Crystal	Symmetry	Case	Theory	Remark	Minimum anti-site pair energy [eV]
Al2La	No. 191	elements: metals	r2SCAN meta-GGA	another defect is cheaper	3.48
RbPaSb2	R-3m	elements: metals	r²SCAN+rVV10	-	4.00
Co2VAl	Fm-3m	elements: metals	r2SCAN meta-GGA	-	1.02
PaBa2As3	No. 12	elements: metals	r²SCAN+rVV10	-	0.65